Calculated properties

Si-terminated hexagonal MoSi2(10-11) with adsorbed SiH2F / rev-vdW-DF2 (remark: the surface itself rearranges; a pose with a barely broken bond is lower; some starts fell apart, so it may be short-lived) / shortest adsorbate-to-substrate Si–Mo bond distance: 2.54 Å / minimum Si-Si bond length between adsorbate and surface: 2.68 Å / shortest adsorbate-to-substrate H–Mo bond distance: 1.88 Å / d(F–Si) in the adsorbate: 1.66 Å / length of the longest Si-H bond within the adsorbed species: 1.68 Å
SiF2I* on Si-terminated Mo3Si(110) / rev-vdW-DF2 / shortest adsorbate-to-substrate Si–Mo bond distance: 2.49 Å / shortest adsorbate-to-substrate I–Mo bond distance: 2.93 Å / d(F–Si) in the adsorbate: 1.61 Å / d(Si–I) in the adsorbate: 2.71 Å
SiH4 adsorbed on bare Mo(110), coverage 0.89 per nm², intact / RPBE (remark: partly dissociated, with a bond stretched by over 18%; at best metastable, as a reacted form is lower in r2SCAN+rVV10) / shortest Si(adsorbate)-Mo(surface) bond length: 2.53 Å
SiBrCl2* on Si-terminated Mo5Si3(110) / rev-vdW-DF2 / shortest adsorbate-to-substrate Si–Mo bond distance: 2.47 Å / shortest adsorbate-to-substrate Cl–Mo bond distance: 2.63 Å / length of the longest Cl-Si bond within the adsorbed species: 2.18 Å / d(Si–Br) in the adsorbate: 2.28 Å